Calculated properties

Mg3Fe3(PO4)4 [#1] by r2SCAN+U → elastic stiffness constant C24 1.7 GPa, elastic stiffness constant C25 -0.7 GPa, elastic stiffness constant C26 13.1 GPa, elastic stiffness constant C34 -0.9 GPa, elastic stiffness constant C35 -3.6 GPa, elastic stiffness constant C36 -7.4 GPa
Ca2Pt5Si2 [P4/mmm] by r2SCAN → elastic stiffness constant C11 213 GPa, elastic stiffness constant C12 105 GPa, elastic stiffness constant C13 109 GPa, elastic stiffness constant C33 215 GPa, elastic stiffness constant C44 80.4 GPa, elastic stiffness constant C66 47.0 GPa
Mg2MnNb2O8 [#15] by r2SCAN+U → elastic stiffness constant C46 0.6 GPa
Ca2CuF8 [#12] by r2SCAN → elastic stiffness constant C44 14.6 GPa, elastic stiffness constant C55 49.4 GPa, elastic stiffness constant C66 8.9 GPa, elastic stiffness constant C15 3.6 GPa, elastic stiffness constant C25 12.7 GPa, elastic stiffness constant C35 1.9 GPa
HfZrAs2 [P-6m2] by r2SCAN → elastic stiffness constant C11 189 GPa, elastic stiffness constant C12 91.5 GPa, elastic stiffness constant C13 99.1 GPa, elastic stiffness constant C33 220 GPa, elastic stiffness constant C44 118 GPa
Sm6Co2In [Immm] by r2SCAN → elastic stiffness constant C44 21.2 GPa, elastic stiffness constant C55 19.1 GPa, elastic stiffness constant C66 25.5 GPa
PtSc6S4 [Cmcm] by r2SCAN → elastic stiffness constant C11 175 GPa, elastic stiffness constant C12 80.3 GPa, elastic stiffness constant C13 54.3 GPa, elastic stiffness constant C22 160 GPa, elastic stiffness constant C23 64.8 GPa, elastic stiffness constant C33 183 GPa
GdFe4Al8 [#139] by r2SCAN → elastic stiffness constant C11 279 GPa, elastic stiffness constant C12 35.4 GPa, elastic stiffness constant C13 40.7 GPa, elastic stiffness constant C33 270 GPa, elastic stiffness constant C44 72.0 GPa, elastic stiffness constant C66 76.8 GPa
VCoPd [C2/m] by r2SCAN → elastic stiffness constant C11 336 GPa, elastic stiffness constant C12 153 GPa, elastic stiffness constant C13 152 GPa, elastic stiffness constant C22 245 GPa, elastic stiffness constant C23 182 GPa, elastic stiffness constant C33 295 GPa
CuIn2AsS2 [#119] by r2SCAN → elastic stiffness constant C11 115 GPa, elastic stiffness constant C12 32.9 GPa, elastic stiffness constant C13 55.0 GPa, elastic stiffness constant C33 84.1 GPa, elastic stiffness constant C44 35.0 GPa, elastic stiffness constant C66 16.4 GPa
La2Al3Sn3 [Pmmm] by r2SCAN → elastic stiffness constant C11 87.6 GPa, elastic stiffness constant C12 41.2 GPa, elastic stiffness constant C13 48.5 GPa, elastic stiffness constant C22 90.6 GPa, elastic stiffness constant C23 54.6 GPa, elastic stiffness constant C33 65.0 GPa
Sr4Pd4O11 [P1] by r2SCAN → elastic stiffness constant C44 41.6 GPa, elastic stiffness constant C55 48.4 GPa, elastic stiffness constant C66 68.6 GPa, elastic stiffness constant C14 -0.9 GPa, elastic stiffness constant C15 -1.6 GPa, elastic stiffness constant C16 21.3 GPa
MgFeF5 [#15] by r2SCAN+U → elastic stiffness constant C44 -29.4 GPa, elastic stiffness constant C55 65.0 GPa, elastic stiffness constant C66 6.5 GPa, elastic stiffness constant C15 58.7 GPa, elastic stiffness constant C25 -22.2 GPa, elastic stiffness constant C35 -9.3 GPa
MoPd3Cu2 [#123] by r2SCAN → elastic stiffness constant C11 315 GPa, elastic stiffness constant C12 116 GPa, elastic stiffness constant C13 169 GPa, elastic stiffness constant C33 229 GPa, elastic stiffness constant C44 114 GPa, elastic stiffness constant C66 58.3 GPa
Ba3In4Bi4 [#71] by r2SCAN+rVV10 → elastic stiffness constant C11 44.8 GPa, elastic stiffness constant C12 32.3 GPa, elastic stiffness constant C13 20.2 GPa, elastic stiffness constant C22 54.8 GPa, elastic stiffness constant C23 24.6 GPa, elastic stiffness constant C33 59.4 GPa
Zr2Zn2Sn [#65] by r2SCAN → elastic stiffness constant C11 199 GPa, elastic stiffness constant C12 59.0 GPa, elastic stiffness constant C13 88.3 GPa, elastic stiffness constant C22 215 GPa, elastic stiffness constant C23 75.4 GPa, elastic stiffness constant C33 159 GPa
Ca2MnIr3 [#166] by r2SCAN → elastic stiffness constant C11 234 GPa, elastic stiffness constant C12 130 GPa, elastic stiffness constant C13 78.9 GPa, elastic stiffness constant C33 207 GPa, elastic stiffness constant C44 46.3 GPa, elastic stiffness constant C14 6.6 GPa
LaCuAuSi2 [#119] by r2SCAN → elastic stiffness constant C11 193 GPa, elastic stiffness constant C12 59.6 GPa, elastic stiffness constant C13 85.4 GPa, elastic stiffness constant C33 200 GPa, elastic stiffness constant C44 83.1 GPa, elastic stiffness constant C66 52.0 GPa
HfNb5C4 [#12] by r2SCAN → elastic stiffness constant C44 138 GPa, elastic stiffness constant C55 82.0 GPa, elastic stiffness constant C66 115 GPa, elastic stiffness constant C15 -21.3 GPa, elastic stiffness constant C25 0.3 GPa, elastic stiffness constant C35 16.3 GPa
LuPdGe [#44] by r2SCAN → elastic stiffness constant C44 43.9 GPa, elastic stiffness constant C55 61.0 GPa, elastic stiffness constant C66 44.3 GPa
Sr2PdPt4Ge3 [#115] by r2SCAN → elastic stiffness constant C11 146 GPa, elastic stiffness constant C12 73.6 GPa, elastic stiffness constant C13 118 GPa, elastic stiffness constant C33 157 GPa, elastic stiffness constant C44 23.2 GPa, elastic stiffness constant C66 5.8 GPa
La2(SO4)3 [C2/c] by r2SCAN → elastic stiffness constant C46 -3.8 GPa
AgC3O2N4H3 [#2] by r2SCAN+rVV10 → elastic stiffness constant C44 12.2 GPa, elastic stiffness constant C55 11.5 GPa, elastic stiffness constant C66 16.9 GPa, elastic stiffness constant C14 3.8 GPa, elastic stiffness constant C15 -1.2 GPa, elastic stiffness constant C16 -7.7 GPa
MgAu2Al2 [#59] by r2SCAN → elastic stiffness constant C11 174 GPa, elastic stiffness constant C12 55.6 GPa, elastic stiffness constant C13 84.4 GPa, elastic stiffness constant C22 174 GPa, elastic stiffness constant C23 80.4 GPa, elastic stiffness constant C33 146 GPa
Ti2VRh5 [#55] by r2SCAN → elastic stiffness constant C11 369 GPa, elastic stiffness constant C12 156 GPa, elastic stiffness constant C13 186 GPa, elastic stiffness constant C22 352 GPa, elastic stiffness constant C23 210 GPa, elastic stiffness constant C33 299 GPa
Y2CuB2 [#65] by r2SCAN → elastic stiffness constant C11 265 GPa, elastic stiffness constant C12 55.7 GPa, elastic stiffness constant C13 27.6 GPa, elastic stiffness constant C22 127 GPa, elastic stiffness constant C23 84.1 GPa, elastic stiffness constant C33 172 GPa
C11H14BrKN4O2Pt [C2/m] by r2SCAN+rVV10 (remark: elastically unstable) → elastic stiffness constant C11 37.1 GPa, elastic stiffness constant C12 7.2 GPa, elastic stiffness constant C13 12.9 GPa, elastic stiffness constant C22 31.8 GPa, elastic stiffness constant C23 10.3 GPa, elastic stiffness constant C33 15.6 GPa
Ca5Ag4Au [#123] by r2SCAN → elastic stiffness constant C11 61.3 GPa, elastic stiffness constant C12 33.8 GPa, elastic stiffness constant C13 33.5 GPa, elastic stiffness constant C33 60.5 GPa, elastic stiffness constant C44 19.1 GPa, elastic stiffness constant C66 19.0 GPa
C11H16Cl2CuN4 [#2] by r2SCAN+rVV10 → elastic stiffness constant C45 -2.8 GPa, elastic stiffness constant C46 2.7 GPa, elastic stiffness constant C56 -3.2 GPa
Y4Zn3In [#166] by r2SCAN → elastic stiffness constant C11 123 GPa, elastic stiffness constant C12 42.0 GPa, elastic stiffness constant C13 29.7 GPa, elastic stiffness constant C33 130 GPa, elastic stiffness constant C44 34.1 GPa, elastic stiffness constant C14 -13.5 GPa
RuO2 [P42/mnm] by r2SCAN → elastic stiffness constant C11 308 GPa, elastic stiffness constant C12 243 GPa, elastic stiffness constant C13 194 GPa, elastic stiffness constant C33 542 GPa, elastic stiffness constant C44 125 GPa, elastic stiffness constant C66 238 GPa
SrZnIn3 [#107] by r2SCAN → elastic stiffness constant C11 76.7 GPa, elastic stiffness constant C12 27.6 GPa, elastic stiffness constant C13 29.4 GPa, elastic stiffness constant C33 99.0 GPa, elastic stiffness constant C44 30.5 GPa, elastic stiffness constant C66 27.1 GPa